Computed values

| formula | space group | system | theory | remark | result |
|---|---|---|---|---|---|
| monoclinic BaPb₃O₄ | Pm, no. 6 | - | vdW-DF-C09 | - | hole effective mass (harmonic mean over directions) 0.965 m0 |
| monoclinic Zr₄Pt₄SnGeSi₂ | Pm, no. 6 | - | r2SCAN+rVV10 | - | hole effective mass (harmonic mean over directions) 0.466 m0 |
| triclinic Pb₄Sn₂Mg₂Te₃S₅ | P1, no. 1 | - | r2SCAN | - | hole effective mass (harmonic mean over directions) 0.351 m0; formation energy referenced to the C2/m phases of Pb₂SnMgTe₄ and Pb₂SnMgS₄ 44.68 meV/atom |
| monoclinic SnPtSe₄ | C2/m, no. 12 | - | r2SCAN+rVV10 | doubtful | hole effective mass (harmonic mean over directions) 0.439 m0 |
| orthorhombic Cs₄Au₂AsP | Amm2, no. 38 | - | r2SCAN | - | hole effective mass (harmonic mean over directions) 0.896 m0; G_Hill 6.08 GPa; VRH-averaged elastic modulus E 16.45 GPa; formation energy referenced to the Cmcm phases of Cs₂AuAs and Cs₂AuP -0.299 meV/atom; Poisson's ratio ν_H in the Hill approximation 0.352; aggregate compressional wave velocity V_P 2.123 km/s |
| tetragonal Ag₂HgSiS₄ | I-42m, no. 121 | - | r2SCAN | - | hole effective mass (harmonic mean over directions) 0.934 m0; G_Hill 16.46 GPa; VRH-averaged elastic modulus E 45.43 GPa; elastic constant C11 77.93 GPa; elastic constant C12 56.54 GPa; elastic constant C13 55.00 GPa |
| monoclinic Mg₂AgInS₄ | Cm, no. 8 | - | r2SCAN | doubtful | hole effective mass (harmonic mean over directions) 0.941 m0 |
| monoclinic CuIrS₂ | P2₁/m, no. 11 | - | PBEsol | doubtful | hole effective mass (harmonic mean over directions) 0.786 m0 |
| LiCu2TaSe3S | Cm | - | PBEsol | doubtful | hole effective mass (harmonic mean over directions) 0.696 m0 |
| W3Mo2S10 | Cm | - | rVV10 | - | hole effective mass (harmonic mean over directions) 0.705 m0; G_Hill 37.44 GPa; VRH-averaged elastic modulus E 92.65 GPa; Poisson's ratio ν_H in the Hill approximation 0.237 |
| monoclinic BaTa₂Se₆ | C2/m, no. 12 | - | PBEsol | - | hole effective mass (harmonic mean over directions) 0.293 m0 |
| trigonal InSbSSe₂ | P3m1, no. 156 | ultrathin sheet, layer number N = 1 | r2SCAN+D3(BJ) | - | hole effective mass (harmonic mean over directions) 0.398 m0 |
| CsLiCdO2 | P-1 | - | HSEsol | doubtful | hole effective mass (harmonic mean over directions) 2.160 m0 |
| hexagonal ordered GaTe₀.₅Se₀.₅ | P6₃mc, no. 186 | ultrathin sheet, layer number N = 1 | HLE16 | - | hole effective mass (harmonic mean over directions) 2.781 m0 |
| monoclinic ZnHgSeTe | C2, no. 5 | - | r2SCAN | - | hole effective mass (harmonic mean over directions) 0.108 m0; formation energy referenced to the I-42m phases of Hg₂SeTe and Zn₂SeTe 8.112 meV/atom |
| hexagonal CaPtO₃ | P6₃22, no. 182 | - | PBEsol | doubtful | hole effective mass (harmonic mean over directions) 2.276 m0 |
| monoclinic Cu₃AgCd₂Si₂Te₈ | C2, no. 5 | - | HLE16 | - | hole effective mass (harmonic mean over directions) 0.353 m0 |
| monoclinic MgAg₂SiSSe₃ | Cm, no. 8 | - | SCAN+rVV10 | - | hole effective mass (harmonic mean over directions) 0.819 m0 |
| monoclinic ordered Hf₀.₈Zr₀.₂Se₂ | C2/m, no. 12 | - | r2SCAN+D3(BJ) | - | hole effective mass (harmonic mean over directions) 0.551 m0 |
| monoclinic TiRe₂S₃Se₃ | Cm, no. 8 | - | HSE06+D3(BJ) | doubtful | hole effective mass (harmonic mean over directions) 1.498 m0 |
| monoclinic Ca₄Bi₃SbO₁₄ | C2/m, no. 12 | - | PBEsol | doubtful | hole effective mass (harmonic mean over directions) 2.324 m0 |
| trigonal Ag₃Al₂GaS₆ | P31m, no. 157 | - | PBEsol | - | hole effective mass (harmonic mean over directions) 0.627 m0; G_Hill 33.13 GPa; VRH-averaged elastic modulus E 88.11 GPa; max. Γ phonon freq. (computed cell) 420.9 cm⁻¹; formation energy referenced to the P3m1 phases of AgAlS₂ and AgGaS₂ 1.613 meV/atom; Poisson's ratio ν_H in the Hill approximation 0.330 |
| trigonal AcCuTeO₆ | P312, no. 149 | - | PBEsol | doubtful | hole effective mass (harmonic mean over directions) 4.416 m0 |
| rhombohedral NaLi₂Rh₃S₆ | R-3, no. 148 | - | r2SCAN+rVV10 | - | hole effective mass (harmonic mean over directions) 1.318 m0 |
| cubic Ra₂ScSbO₆ | Fm-3m, no. 225 | - | revTPSS | doubtful | hole effective mass (harmonic mean over directions) 1.293 m0 |
| rhombohedral FrKCl₂ | R-3m, no. 166 | - | PBEsol | doubtful | hole effective mass (harmonic mean over directions) 1.474 m0 |
| tetragonal Cs₂AgAuCl₆ | I4/mmm, no. 139 | - | AM05 | - | hole effective mass (harmonic mean over directions) 0.490 m0 |
| 4H-CdBr₂ | - | ultrathin sheet, 2-layer | LDA | doubtful | hole effective mass (harmonic mean over directions) 0.792 m0 |
| tetragonal Al₄SnGeTe₂ | I-4, no. 82 | - | HSE06 | - | hole effective mass (harmonic mean over directions) 0.224 m0; formation energy referenced to the I-42d phases of Al₂GeTe and Al₂SnTe 6.786 meV/atom |
| monoclinic SrPb₂O₂Cl₂ | C2/m, no. 12 | ultrathin sheet, layer number N = 1 | rVV10 | - | hole effective mass (harmonic mean over directions) 5.026 m0 |
| monoclinic Zn₂ZrSn₃O₁₀ | Cm, no. 8 | - | BLYP | doubtful | hole effective mass (harmonic mean over directions) 1.661 m0 |
| monoclinic Pb₃S₂Se | P2₁/m, no. 11 | - | r2SCAN | - | hole effective mass (harmonic mean over directions) 0.146 m0 |